Task: estimate the rev-vdW-DF2 result for an ordered monolayer of the thiol C2H6S (R-SH → RS* + ½ H2, R = ethyl) on bare Cu(111) (remark: this kind of calculation missed its lab check; without the metal adatoms that real thiolates bind).
Answer: most favourable monolayer density in terms of energy per molecule (of 3.64, 4.55 and 5.21) 4.55 molecules/nm²

Q: What does rev-vdW-DF2 give for an ordered monolayer of the phosphonic acid C8H19O3P (R-PO(OH)2 → RPO3H* + ½ H2, R = octyl) on pristine W(110) (remark: this kind of calculation missed its lab check)?
A: The most favourable monolayer density in terms of energy per molecule (of 3.54, 4.04 and 4.72) is 4.72 molecules/nm².

Q: What does rev-vdW-DF2 give for an ordered monolayer of the phosphonic acid C12H24F3O3P (R-PO(OH)2 → RPO3H* + H*, R = 12,12,12-trifluorododecyl, H* on a surface anion) on clean α-Al2O3(0001) surface (remark: this kind of calculation missed its lab check; at one density or more, includes a rearrangement of the surface; at one density or more, protons moved, so the layer isn't quite the equation's product)?
A: The most favourable monolayer density in terms of energy per molecule (of 2.56, 3.41 and 3.83) is 2.56 molecules/nm².

Q: What does optB88-vdW on rev-vdW-DF2 geometries give for an ordered monolayer of the thiol C11H22S (R-SH → RS* + ½ H2, R = undec-10-enyl) on pristine Ru(0001) (remark: this kind of calculation missed its lab check)?
A: The most favourable monolayer density in terms of energy per molecule (of 3.97, 4.54 and 5.29) is 4.54 molecules/nm².

Task: estimate the optB88-vdW on rev-vdW-DF2 geometries result for an ordered monolayer of the thiol C10H5F17S (R-SH → RS* + H*, R = 1H,1H,2H,2H-perfluorodecyl, H* on a surface anion) on clean (-111) surface of monoclinic HfO2 (remark: this kind of calculation missed its lab check; at one density or more, protons moved, so the layer isn't quite the equation's product).
Answer: packing density with the lower energy per molecule (2.29 vs. 3.44) 2.29 molecules/nm²

Task: estimate the BEEF-vdW on rev-vdW-DF2 geometries result for an ordered monolayer of the phosphonic acid C11H25O3P (R-PO(OH)2 → RPO3H* + H*, R = undecyl, H* on a surface anion) on adsorbate-free Cu2O(111) (remark: this kind of calculation missed its lab check; a non-stoichiometric surface may be more stable; at one density or more, not every molecule is bonded to the surface; at one density or more, protons moved, so the layer isn't quite the equation's product; at one density or more, includes a rearrangement of the surface).
Answer: packing density with the lower energy per molecule (3.23 vs. 4.84) 3.23 molecules/nm²

Task: estimate the BEEF-vdW on rev-vdW-DF2 geometries result for an ordered monolayer of the amine C4H11N (R-NH2 → RNH2*, R = butyl) on pristine Co(0001) (remark: this kind of calculation missed its lab check).
Answer: most favourable monolayer density in terms of energy per molecule (of 3.81, 4.76 and 5.44) 4.76 molecules/nm²

Task: estimate the rev-vdW-DF2 result for an ordered monolayer of the aminosilane C12H29NSi (O-H* + R-SiMe2(NMe2) → O-SiMe2R* + HNMe2, R = octyl) on α-quartz SiO2(0001) with 9.7 geminal silanols per nm² (remark: this kind of calculation missed its lab check).
Answer: most favourable monolayer density in terms of energy per molecule (of 1.95, 2.44 and 3.25) 1.95 molecules/nm²

Q: What does BEEF-vdW on rev-vdW-DF2 geometries give for an ordered monolayer of the thiol C8H18S (R-SH → RS* + H*, R = octyl, H* on a surface anion) on bare rutile TiO2(110) (remark: this kind of calculation missed its lab check; sensitive to the slab's thickness; at one density or more, not every molecule is bonded to the surface; at one density or more, protons moved, so the layer isn't quite the equation's product)?
A: The most favourable monolayer density in terms of energy per molecule (of 2.61, 3.49 and 5.23) is 2.61 molecules/nm².

Task: estimate the r2SCAN+rVV10 on rev-vdW-DF2 geometries result for an ordered monolayer of the thiol C18H38S (R-SH → RS* + H*, R = octadecyl, H* on a surface anion) on clean (001) surface of monoclinic WO3 (remark: this kind of calculation missed its lab check; at one density or more, protons moved, so the layer isn't quite the equation's product).
Answer: packing density with the lower energy per molecule (1.84 vs. 3.69) 3.69 molecules/nm²

Task: estimate the optB88-vdW on rev-vdW-DF2 geometries result for an ordered monolayer of the alkyne C10H18 (R-C≡CH → RCC* + ½ H2, R = octyl) on bare TiN(100) (remark: this kind of calculation missed its lab check).
Answer: most favourable monolayer density in terms of energy per molecule (of 3.2, 3.74 and 4.48) 4.48 molecules/nm²

Task: estimate the rev-vdW-DF2 result for an ordered monolayer of the carboxylic acid C5H10O2 (R-COOH → RCOO* + H*, R = butyl, H* on a surface anion) on bare monoclinic ZrO2(-111) (remark: this kind of calculation missed its lab check).
Answer: packing density with the lower energy per molecule (2.25 vs. 4.51) 2.25 molecules/nm²